DFT results

formula & case & functional & remark & result \\
\hline
(101) face of α-cristobalite (SiO₂) bearing 4.9 single silanols (≡Si–OH) per square nanometre & reaction O-Pd(acac)* + H2 → O-PdH* + Hacac (co-reactant's ligand exchange; following O-H* + Pd(acac)2 → O-Pd(acac)* + Hacac; the grafted Pd is bonded to one O and one OH of the surface), 1.63 nm² surface cell & transition-state theory on rev-vdW-DF2//r²SCAN+rVV10 & r2SCAN+rVV10 missed its lab check on barriers; the products lie above the transition state & log10 of the pseudo-first-order rate constant (s⁻¹) for reaction of a free site with the gas at 1 Torr and 100 °C -10.5; log10 of the pseudo-first-order rate constant (s⁻¹) for reaction of a free site with the gas at 1 Torr and 200 °C -7.4; log10 of the pseudo-first-order rate constant (s⁻¹) for reaction of a free site with the gas at 1 Torr and 300 °C -5.5; log10 of the pseudo-first-order rate constant (s⁻¹) for reaction of a free site with the gas at 1 Torr and 400 °C -4.1 \\
hydrogen-covered germanium (111) surface & reaction SiH3CH3(g) + H* → SiH2CH3* + H2(g) (exchange with a surface group; the two bonds swap partners) at a surface Ge atom, surface cell area 1.25 nm² & transition-state theory on r²SCAN+rVV10 & not checked against measurements & log10 of the gas-surface reaction rate in s⁻¹ per free site at a reactant gas pressure of 1 Torr and 300 °C -16.0; log10 of the gas-surface reaction rate in s⁻¹ per free site at a reactant gas pressure of 1 Torr and 400 °C -13.1; log10 of the gas-surface reaction rate in s⁻¹ per free site at a reactant gas pressure of 1 Torr and 500 °C -11.1 \\
Cl-covered Si(001)-2×1 & reaction P(SiH3)3(g) + Cl* → P(SiH3)2* + SiH3Cl(g) (exchange with a surface group; the two bonds swap partners) at a surface Si atom, 2.36 nm² cell & transition-state theory on rev-vdW-DF2//r²SCAN+rVV10 & not checked against measurements & log10 of the pseudo-first-order rate constant (s⁻¹) for reaction of a free site with the gas at 1 Torr and 400 °C -8.3; log10 of the pseudo-first-order rate constant (s⁻¹) for reaction of a free site with the gas at 1 Torr and 600 °C -6.7; log10 of the pseudo-first-order rate constant (s⁻¹) for reaction of a free site with the gas at 1 Torr and 800 °C -5.6; log10 of the pseudo-first-order rate constant (s⁻¹) for reaction of a free site with the gas at 1 Torr and 1000 °C -4.8; log10 k for the surface reaction of the adsorbed reactant (k in s⁻¹, 400 °C) 0.4; log10 k for the surface reaction of the adsorbed reactant (k in s⁻¹, 600 °C) 2.5 \\